| formula | space group | system | functional | remark | result |
|---|---|---|---|---|---|
| the reaction SiHCl3* → SiCl3* + H* on Si-terminated tetragonal MoSi2(112) precovered with 16.9 F per nm² | - | 1.24 nm² cell | RPBE//rev-vdW-DF2 | the surface itself rearranges; the layer rearranges into a higher form than its reference, and a lower one may exist; the layer has a lower arrangement that the search missed; may include a further rebuilding of the surface; further bonds break past the saddle | Ea,rev (from separately adsorbed products) 2.40 eV |
| hydroxylated (010) surface of β-Ga2O3 with OH densities of 5.8 nm⁻² (terminal) and 5.8 nm⁻² (bridging) | - | C atom (in C2H6GaO; bonded to 3 H and O) of the adsorbed product of the step O-GaMe2* + N2O → O-GaMe(OMe)* + N2 (earlier: GaMe3 binds at O-H and loses Me as CH4), surface coverage 0.73 nm⁻² | HSE06 ΔSCF on r²SCAN+rVV10 geometries | its lab check passed, but had no case like this; the product may have lower forms | BE(C 1s) relative to E_vac of the surface prior to adsorption (single-line experimental calibration) 291.40 eV |
| zircon-type O4SiZr | - | complex of Y incorporated on the Zr sublattice and H at an interstitial site, charge 0, atom: O with 1 H at 0.99 Å, 1 Si at 1.70 Å, 1 Zr at 2.33 Å and 1 Y at 2.52 Å, 1.0 Å from the defect | HSE06 ΔSCF on r²SCAN geometries | such values missed their lab check | EB(O 1s) − EB(O 1s, perfect crystal) 2.45 eV |
| cubic C | #227 | He interstitial at the 90° Shockley partial dislocation, Burgers vector 1/6⟨112⟩, line along ⟨110⟩, glide plane (111), core structure: glide set, with the double-period reconstruction, one defect per 10.1 Å of line | r2SCAN meta-GGA | this method missed its lab check in Si | Eb to the dislocation (q = 0, Eb > 0 attractive) 2.78 eV |
| cyclo[C(CH2CH3)(SiH3)CHCHCHCH]* → (EtCp)* + SiH3* on the Ni/Si-terminated NiSi(010) surface (axes b < a < c) | - | - | RPBE//rev-vdW-DF2 | - | energy barrier for the surface reaction from the adsorbed initial state 1.16 eV; ETS − E(gas-phase reactant) 0.24 eV |
| bare RuO2(110) | - | ordered monolayer of the carboxylic acid C13H26O2 (R-COOH → RCOO* + H*, R = dodecyl, H* on a surface anion) | r²SCAN+rVV10 on rev-vdW-DF2 geometries | not checked against measurements; r2SCAN+rVV10's magnetism here may be an artefact; a small difference, which magnifies errors; at one density or more, without spin, though the layer may be magnetic | reaction energy per additional molecule as coverage goes from 2.55 to 3.40 nm⁻² (negative if favourable) -2.4 eV |
| single Ir adatom on monolayer h-BN under 1.5% of biaxial tension | - | - | transition-state theory on PBEsol | the same calculation in r2SCAN+rVV10 missed its lab check on barriers; functionals disagree on its spin; the prefactor is assumed, and may be tenfold off | site-to-site jump frequency per path along the easiest direction at 25 °C 3.1e+07 s⁻¹; site-to-site jump frequency per path along the easiest direction at 100 °C 4.5e+08 s⁻¹; site-to-site jump frequency per path along the easiest direction at 250 °C 1e+10 s⁻¹; site-to-site jump frequency per path along the easiest direction at 400 °C 6.3e+10 s⁻¹ |
| interstitial H in amorphous In2O3 (in cells of 150 atoms) | - | mean over samples | HSE06 + transition-state theory with r²SCAN prefactors | a learned potential made the glass; the activation energy is too high, to judge by measurements on In-Ga-Zn oxides | lg(D / cm² s⁻¹) at 100 °C for q = +1 -18.5; lg(D / cm² s⁻¹) at 200 °C for q = +1 -14.8; lg(D / cm² s⁻¹) at 300 °C for q = +1 -12.5; lg(D / cm² s⁻¹) at 400 °C for q = +1 -10.8 |